LDA run on Y9Al3N2 (P-3m1), neutral N interstitial, 28-atom cell, from the pure elements (remark: doubtful: it includes the strain energy of another functional's geometry) finished: formation enthalpy = -5.16 eV
HSE06 run on ThCo9Si2 (I41/amd), neutral Co vacancy (10-fold site), 24-atom cell, from the pure elements (remark: doubtful: it includes the strain energy of another functional's geometry) finished: formation enthalpy = 1.08 eV
PBEsol run on ThRuSi3 (I4mm), neutral Si vacancy (5-fold site), 25-atom cell, from the pure elements finished: formation enthalpy = 2.11 eV
r2SCAN+D3(BJ)-ATM run on Na2LiRhH6 (#164), neutral antisite Li on the Na sublattice, 60-atom cell, from the pure elements finished: formation enthalpy = 0.02 eV
LDA run on CaSn2Bi2 (#63), neutral Bi interstitial, 30-atom cell, from the pure elements (remark: doubtful: it includes the strain energy of another functional's geometry) finished: formation enthalpy = 0.23 eV
HSE06 run on LaCu2GeSi (#107), neutral Si vacancy, 25-atom cell, from the pure elements (remark: doubtful: it includes the strain energy of another functional's geometry) finished: formation enthalpy = 2.24 eV
PBEsol run on Y3WO7 (#20), neutral antisite Y on the W sublattice, 44-atom cell, from the pure elements finished: formation enthalpy = -5.06 eV
MACE-MPA-0 (machine-learned potential) run on Ca2Pt3Zn (#166), neutral O at an interstitial site, 24-atom cell, from the pure elements finished: formation enthalpy = -1.49 eV
r2SCAN run on La2Pt4Zn3Al (#115), neutral antisite La on the Pt sublattice (site 2 of 3), 30-atom cell, from the pure elements finished: formation enthalpy = 2.32 eV
r2SCAN+D4 run on FrIBrCl (R3m), neutral F interstitial, 32-atom cell, from the pure elements finished: formation enthalpy = -0.79 eV
r2SCAN+D3(BJ) run on Hf2TaS2Se4 (P3m1), neutral Se-on-S antisite (next to 3 Ta), 36-atom cell, from the pure elements finished: formation enthalpy = 0.38 eV
BEEF-vdW run on Cu2Ge (#129), neutral Cu vacancy (12-fold site), 24-atom cell, Cu-rich (remark: doubtful: it includes the strain energy of another functional's geometry) finished: formation enthalpy = 0.39 eV
r2SCAN run on SrRuCoO6 (#149), neutral O interstitial, 27-atom cell, from the pure elements (remark: doubtful) finished: formation enthalpy = 0.99 eV
OFR2 run on Au14CuGe (Amm2), neutral Au vacancy (site 1 of 7), 32-atom cell, from the pure elements (remark: doubtful: it includes the strain energy of another functional's geometry) finished: formation enthalpy = 0.63 eV
HSE06 run on Hf2TiNbSi8 (Pm), neutral Hf-on-Si antisite (site 1 of 8), 24-atom cell, from the pure elements (remark: doubtful: it includes the strain energy of another functional's geometry) finished: formation enthalpy = 1.70 eV
PET-OMat-S (machine-learned potential) run on In2Al4PSb5 (#1), neutral Al vacancy (site 4 of 4), 24-atom cell, from the pure elements finished: formation enthalpy = 2.81 eV
r2SCAN+rVV10 run on WMo3S4Te4 (#187), neutral S vacancy (next to 3 W), 48-atom cell, from the pure elements finished: formation enthalpy = 4.18 eV
PBEsol run on Ca2GeS4 (#4), neutral S vacancy (site 1 of 4), 28-atom cell, from the pure elements finished: formation enthalpy = 1.82 eV
MACE-MPA-0+D3(BJ) (machine-learned potential) run on GaAlSb2 (P-4m2), neutral Ga vacancy (site 2 of 2), 48-atom cell, from the pure elements finished: formation enthalpy = 1.33 eV
PET-OMat-S (machine-learned potential) run on La8GeSe4S3 (#166), neutral Se vacancy (site 1 of 2), 32-atom cell, from the pure elements finished: formation enthalpy = 4.21 eV
HSE06 run on In3GaN2As2 (#38), neutral As vacancy, 32-atom cell, from the pure elements (remark: doubtful: it includes the strain energy of another functional's geometry) finished: formation enthalpy = 0.83 eV
LDA run on IrCo3Si2 (Pmc21), neutral O interstitial, 24-atom cell, from the pure elements (remark: doubtful: it includes the strain energy of another functional's geometry) finished: formation enthalpy = 1.13 eV
HSE06 run on Mg4Bi3 (#220), neutral antisite Mg on the Bi sublattice, 28-atom cell, Bi-rich (remark: doubtful: it includes the strain energy of another functional's geometry) finished: formation enthalpy = 0.69 eV
LDA run on Li3AlGa2O6 (C2/m), neutral Li vacancy (site 2 of 2), 36-atom cell, from the pure elements (remark: doubtful: it includes the strain energy of another functional's geometry) finished: formation enthalpy = 5.40 eV
LDA run on V15Ru (#221), neutral C at an interstitial site, 32-atom cell, Ru-rich (remark: doubtful: it includes the strain energy of another functional's geometry) finished: formation enthalpy = -1.07 eV
HSE06 run on Rh3Pt5 (C2), neutral Pt vacancy (next to 8 Pt and 4 Rh), 32-atom cell, Rh-rich (remark: doubtful: it includes the strain energy of another functional's geometry) finished: formation enthalpy = 1.17 eV
r2SCAN+SOC run on MgZn2Se2Te (#156), neutral Se vacancy (site 2 of 4), 48-atom cell, from the pure elements (remark: doubtful: it includes the strain energy of another functional's geometry) finished: formation enthalpy = 4.05 eV
BEEF-vdW run on La2Pt3Zn2 (P21/m), neutral La vacancy (12-fold site), 28-atom cell, from the pure elements (remark: doubtful: it includes the strain energy of another functional's geometry) finished: formation enthalpy = 2.39 eV
PBEsol run on Sr5Al6 (#187), neutral Sr vacancy (16-fold site), 33-atom cell, Al-rich finished: formation enthalpy = 1.08 eV
MACE-MPA-0 (machine-learned potential) run on CdZnSeTe (#24), neutral Te vacancy (site 1 of 2), 32-atom cell, from the pure elements finished: formation enthalpy = 2.85 eV
r2SCAN run on Fe2Hf3Si4 (C2/m), neutral Fe-on-Si antisite (next to 1 Fe and 2 Si), 36-atom cell, from the pure elements (remark: doubtful: it includes the strain energy of another functional's geometry) finished: formation enthalpy = 0.78 eV
TM run on Ni4Ag3In3 (#164), neutral C at an interstitial site, 30-atom cell, from the pure elements (remark: doubtful: it includes the strain energy of another functional's geometry) finished: formation enthalpy = 0.30 eV